First-principles data

1. Ge-Ge bond cleavage by HF in the germanium cluster model Ge(OH)2F-GeH3 in water, plus 3 explicit H2O, etchant conc. 1 M, proceeding associatively: LC-ωPBE-D3(BJ)/SMD//B3LYP-D4 (remark: this method missed its lab check; in ωB97M-V/SMD it lies below a neighboring minimum, so is no barrier from that side) free energy at 25 °C of the third activated complex (2 hydrogen transfers) with the separated reactants taken as zero 176.0 kJ/mol
2. HCHO* → CH2* + O* on Ru(0001) precovered with 2.9 tmm nm⁻², 1.02 nm² cell, tmm: trimethylenemethane: rev-vdW-DF2 (remark: not checked against measurements) reaction energy for separately adsorbed reactants and products -0.91 eV
3. hexagonal La2O3 (space group P-3m1), Y_La-Y_La pair, ground-state configuration in each charge state: HSE06 (remark: not checked against measurements) relaxation volume ΔV_rel of the +1 charge state, Fermi energy at the valence band edge -10.0 Å^3, Ω_rel for q = +1 with E_F at the conduction-band minimum -9.1 Å^3
4. zincite (ZnO), diffusion of the S_O-V_O complex, path: the lowest for long-range travel within one plane, charge +2: r2SCAN (remark: a rival form or path lies close; not checked against measurements) minimum eigenvalue of ΔP_ij = P_ij(saddle) − ⟨P_ij(ground state)⟩, averaged over orientations, P being the elastic dipole tensor (positive for expansion) -10.0 eV, intermediate principal component of the activation elastic dipole, saddle point minus orientation-averaged ground state (positive if it expands the crystal) -3.3 eV, highest principal value of the activation elastic dipole tensor (saddle point minus orientation-averaged ground state, positive for expansion) 0.2 eV
5. H/GaN(000-1), reaction NH2(g) + H* → NH3(g) (abstraction by a radical) at a surface N atom, 3/4 ML H, 1.05 nm² supercell: rev-vdW-DF2//r2SCAN+rVV10 (remark: r2SCAN+rVV10 missed its lab check on barriers) activation energy from the adsorbed state 0.19 eV, transition-state energy relative to the separated reactants -0.25 eV, energy barrier of the reverse surface reaction, from adsorbed products 0.40 eV, energetic span δE, max(E_j − E_i) with state j after state i, desorption included 0.44 eV
6. dissociation of adsorbed cyclo[CH(SiI2)CHCHCHCH] into adsorbed Cp and adsorbed SiI2 on Mo/Si-terminated tetragonal MoSi2(110): optB88-vdW//rev-vdW-DF2 (remark: not checked against measurements) reaction energy for separately adsorbed reactants and products 0.34 eV
7. amorphous Al3O3N, reaction Al-O + NH3 → Al-NH2 + H-O of one molecule with one Al-O bond, at one 1.98 Å bond picked for a low transition state, with the attacked Al bonded to 4 O and 1 N, and the leaving O to 3 Al at angles of 89° and 138° to the bond: r2SCAN+rVV10 (remark: a learned potential made the glass; other bonds change too) ΔE_ZPE (free gas + empty glass → pre-reactive complex) 0.15 eV
8. rearranged amorphous Al2O3 with F, one impact of a neutral 25 eV H atom, normal incidence, aimed 0.1 Å from the highest Al atom, on a line passing 0.84 Å from an F 1.3 Å above the top and 0.10 Å from an Al at the top, slab at 0 K, at the moment of greatest force on the projectile: RPBE on r2SCAN geometries (remark: not checked against measurements; one trajectory, not a mean; a learned potential made the glass) potential energy referenced to the undisturbed surface and a distant projectile 21.46 eV
9. gas-phase dissociative ionization e⁻ + Pd(NH2)(hfac) → Pd(NH2)⁺ + hfac + 2 e⁻, hfac: hexafluoroacetylacetonato: ωB97M-V//ωB97X-D3(BJ) (remark: not checked against measurements) 0 K thermochemical threshold energy 10.79 eV
10. added molybdenum atom in amorphous SiO2 of low density, charge +2, Fermi level at the gap centre, ⟨lowest-energy site⟩ averaged over the simulation cells: r2SCAN+rVV10 on r2SCAN geometries (remark: not checked against measurements; the glass is a bond-switching model) formation energy in the Mo-rich limit (bulk Mo reference) 5.15 eV, insertion energy relative to an isolated Mo atom -0.84 eV
11. β-Si3N4 (space group P63/m), Ag on Si's site, charge +1, spin 2, about Cs symmetry, nucleus: Si with 4 N at 1.71 to 1.76 Å, 1.76 Å from the atom with the most spin, the higher in axial coupling's size of 2 such: PBEsol on HSE06 geometries (remark: the ground state is unsure; the isotropic part lacks core polarization) Fermi-contact hyperfine coupling a for silicon-29 5.00 MHz, anisotropic ²⁹Si hyperfine constant b (A∥ = a + 2b) -0.29 MHz
12. monoclinic HfO2, Zr_Hf-H_i pair, charge 0, spin 1/2, about C1 symmetry, nucleus: Hf with 7 O at 2.06 to 2.25 Å, 3.23 Å from the atom with the most spin: DD-PBE0 on HSE06 geometries (remark: this charge is never the stable one) net spin within the atom's Voronoi cell 0.089 electrons
13. C on Si's site with added F near the interface of nitrided SiO2 on the polar faces of 4H-SiC, 0.7 Å into 4H-SiC from interface 1, Si face (0001) of 4H-SiC against nitrided SiO2: HISS (remark: one site in one model; one charge is only metastable; the same calculation in HSE06 missed its lab check) trap energy E_T − E_V for the +3/+1 transition, with E_V of 4H-SiC -0.10 eV, trap energy E_T − E_V for the +2/+1 transition, with E_V of 4H-SiC -1.95 eV
14. clean (111) surface of rhodium, N atom (bonded to 3 C and Al) of intact adsorbed AlH3(NMe3), θ = 1.01 nm⁻²: RPBE ΔSCF on r2SCAN+rVV10 geometries (remark: not checked against measurements; partly dissociated, with a bond stretched by over 18%; the hole is probably overscreened in this small cell) core-level N 1s binding-energy shift (relative to N bonded to 3 C and Al in gaseous AlH3(NMe3), after adding the adsorbate-free surface's work function) 0.66 eV
15. a 3-atom Zn cluster on 4H-SiC(0001), with one H on each top Si atom, lowest flat-lying form: r2SCAN+rVV10 shortest intracluster Zn–Zn distance 2.67 Å, shortest bond length to surface H 2.79 Å, net Bader charge of the cluster 0.06 e, Σm_Hirshfeld over the cluster atoms (spin only) 0.0 μ_B, adhesion energy of the cluster to the support, without cluster relaxation energy (positive = attractive) 0.44 eV
16. rutile GeO2 (space group P42/mnm), Si on Ge's site next to a vacancy of O, charge +1, spin 1/2, about C2v symmetry, nucleus: Ge with 6 O at 1.87 to 1.91 Å, 3.42 Å from the atom with the most spin, mean of 4 alike: HSE06 (remark: this charge is never the stable one; the isotropic part lacks core polarization) principal HFCC A(⁷³Ge), smallest in magnitude -10.9 MHz, principal HFCC A(⁷³Ge), intermediate in magnitude -10.9 MHz, principal ⁷³Ge HFCC of greatest magnitude -11.8 MHz
17. the aqueous cleavage of the Ge-Si bond of Ge(OH)-Si at a corner of a ten-atom cage cut from silicon and capped with H, as on a (111) face, with Si elsewhere (a cluster model of SiGe) by HF2⁻, 3 further explicit waters, etchant at 1 mol/L, direct path with no adduct: ωB97M-V/C-PCM//B3LYP-D4 (remark: this method missed its lab check) G(reactant complex) − G(separated reactants) at 25 °C 25.1 kJ/mol, ΔG‡ relative to separated reactants (Ge–F forming, Ge–Si breaking, 2 H transfers, 25 °C) 153.7 kJ/mol, ΔG of the product complex vs. separated reactants (25 °C) 29.9 kJ/mol
18. rutile (TiO2), point defect Au_Ti, spin moment 1 μB at q = 0, 0 μB at q = -1, metastable structure at q = 0 and -1: HISS (remark: one charge is never the lowest (negative U); depends on the cell's size; a lower state was found; this method missed its lab check) (0/-) level relative to the valence band maximum 1.88 eV, (0/-) level's depth below the conduction band minimum 2.28 eV
19. gaseous WH2Cl3: ωB97X-D3(BJ) (remark: a structure keeps a stray imaginary mode) molecular dipole moment 0.57 D
20. reaction Ta(cyclo[CCHCHCHCH])(Cp)* → Ta(Cp)* + cyclo[CCHCHCHCH]* on N-terminated ε-TaN(10-11): RPBE//rev-vdW-DF2 (remark: an adsorbate's ring lies on the surface, and has nearly left its metal; a much lower path may exist) transition-state energy relative to the adsorbed reactant 1.31 eV
21. Pd in place of one Ni atom 1.6 Å below the Ni/Si-terminated NiSi(010) surface, axes b < a < c: rev-vdW-DF2 h_Pd above the clean-surface top atomic plane -1.56 Å, shift of Pd from its lattice site 0.08 Å, distance from the palladium atom to its nearest silicon neighbor 2.37 Å, distance from the palladium atom to its nearest nickel neighbor 2.67 Å, AIM atomic charge q_Pd -0.91 e, maximum atomic displacement d_max in the host 0.17 Å
22. reaction AlH2(CH3O)* → AlH2* + CH3O* on Al-terminated D0₂₃-ZrAl3(110): harmonic transition-state theory on r2SCAN+rVV10//rev-vdW-DF2 (remark: the same calculation in rev-vdW-DF2 missed its lab check on barriers) 200 °C forward rate constant, log10(k/s⁻¹) 4.5, 300 °C forward rate constant, log10(k/s⁻¹) 5.9, 400 °C forward rate constant, log10(k/s⁻¹) 7.0, log₁₀(k_−1/s⁻¹), reverse step, per site with θ = 1 for each reacting adsorbate, T = 300 °C 7.9, log10 of the probability of reaction per surface impingement from the gas at 300 °C 0.0
23. near-interface H interstitial in HfSiO4/Si(001), 0.1 Å into the Si from interface 2, the lower (001) face of Si against HfSiO4, bonded to 1 O at charge +1, bonded to 1 Si at charge -1, Fermi level at the VBM of Si, against H2 molecules: r2SCAN (remark: one site in one model; not checked against measurements) formation energy (q = +1) 0.68 eV
24. missing oxygen atom in amorphous In-Ga-Zn oxide with In, Ga and Zn in the atomic ratio 10:1:1, N = 177 atoms, sample 1: HSE06 + transition-state theory with r2SCAN prefactors (remark: a learned potential made the glass; not checked against measurements; a lower path may be missing) activation energy for defect diffusion (charge +2, 100–400 °C) 1.78 eV, common logarithm of the pre-exponential diffusion constant D₀ in cm² s⁻¹, charge state +2, 100 to 400 °C -0.1